Calculated properties

* InGaZnO<sub>4</sub> with an amorphous structure, Zn atom (neighbours O at 1.97, 2.00, 2.05 and 2.11 Å; nearest metal In at 2.98 Å; 1.86 Å from the defect) at an O vacancy (charge +2; the missing O was bonded to 1 In, 1 Ga and 2 Zn; nearest metals Zn at 1.9 Å, Ga at 2.4 Å, Zn at 2.5 Å, In at 2.6 Å and Ga at 3.4 Å): r2SCAN ΔSCF (remark: not checked against measurements; a learned potential made the glass; includes a lasting rearrangement of the glass; without the cell's charged background, about 0.2 eV higher per unit of positive charge) core-level Zn 2p binding-energy shift (relative to its element's mean in the defect-free film) 0.51 eV